Simulation summary

Task: estimate the DFT-r2SCAN result for NaPd3Hg5 [Aem2, orthorhombic].
Answer: K0 47 GPa

Task: estimate the DFT-r2SCAN result for DyNi4Cd [F-43m].
Answer: K0 148 GPa

Task: estimate the DFT-r2SCAN result for AuVO3 [Fmmm, orthorhombic].
Answer: K0 35 GPa

Q: What does DFT-r2SCAN give for MoGaAl4 [P6322, hexagonal]?
A: The K0 is 129 GPa.

Task: estimate the DFT-r2SCAN result for MnZn3 [Pnma].
Answer: K0 90 GPa

Task: estimate the DFT-r2SCAN result for Rb3Ba4AgHf4Nb4O24 [P-43m, cubic].
Answer: K0 180 GPa

Q: What does DFT-r2SCAN give for BaMnF6 [R-3m, rhombohedral]?
A: The K0 is 60 GPa.

Q: What does DFT-r2SCAN give for KInBi3P [Pnma, orthorhombic]?
A: The K0 is 24 GPa.

Task: estimate the DFT-r2SCAN result for RbKLiFeF6 [F-43m].
Answer: K0 52 GPa

Q: What does r2SCAN+rVV10 give for CsBi [P212121]?
A: The K0 is 12 GPa.

Task: estimate the DFT-PBEsol result for ScHfInN [P63mc].
Answer: K0 131 GPa

Q: What does DFT-r2SCAN give for RbNaMgSb [P4/nmm, tetragonal]?
A: The K0 is 17 GPa.

Task: estimate the DFT-r2SCAN result for LiCuIn2Te4 [I-4, tetragonal].
Answer: K0 36 GPa

Q: What does r2SCAN+rVV10 give for Hg(IO3)2 (mercury diiodate) [P3, trigonal]?
A: The K0 is 38 GPa.

Task: estimate the DFT-r2SCAN result for CoNi2 [Cmcm, orthorhombic].
Answer: K0 223 GPa

Q: What does r2SCAN+U give for Mn2VO6 [P42/mnm, tetragonal]?
A: The K0 is 239 GPa.